{"compound": "a-HfO₂ (6.7 F/nm²)", "system": "Ru atom (bonded to 10 C) of intact adsorbed Ru(EtCp)2, coverage 0.84 per nm²", "method": "r²SCAN ΔSCF on r²SCAN+rVV10 geometries", "remark": "not checked against measurements; one small patch, and a learned potential made the glass; the surface is metastable, as it has a lower form; less sure for a transition metal in a compound", "core-level Ru 3d5/2 binding-energy shift (relative to Ru bonded to 10 C in gaseous Ru(EtCp)2) [eV]": 0.21, "initial-state part of the Ru 3d5/2 shift (relative to Ru bonded to 10 C in gaseous Ru(EtCp)2) [eV]": 1.16, "final-state (screening) part of the Ru 3d5/2 shift (relative to Ru bonded to 10 C in gaseous Ru(EtCp)2) [eV]": -0.95}
{"compound": "bare Ru(0001)", "system": "Ru atom (in C7H9Ru; bonded to 5 C, and to 3 Ru of the surface) of the adsorbed product of the step Ru(EtCp)2 → Ru(EtCp)* + EtCp*, coverage 0.99 per nm²", "method": "r²SCAN ΔSCF on r²SCAN+rVV10 geometries", "remark": "not checked against measurements; the product may have lower forms; less sure for a transition metal in a compound", "core-level Ru 3d5/2 binding-energy shift (relative to Ru bonded to 10 C in gaseous Ru(EtCp)2, after adding the adsorbate-free surface's work function) [eV]": -0.66, "initial-state part of the Ru 3d5/2 shift (relative to Ru bonded to 10 C in gaseous Ru(EtCp)2, after adding the adsorbate-free surface's work function) [eV]": 2.39, "final-state (screening) part of the Ru 3d5/2 shift (relative to Ru bonded to 10 C in gaseous Ru(EtCp)2, after adding the adsorbate-free surface's work function) [eV]": -3.05}